Within r2SCAN+rVV10, Ca2PbSnPo3Te (Pmmm) is found to have an incompressibility of 41 GPa.